DFT results

[r2SCAN] GeO2Sc2 (I4/mmm): E_f = -2.56 eV per atom
[r2SCAN] yttrium tantalum fluoride Y11TaF36 (C2): E_f = -4.29 eV per atom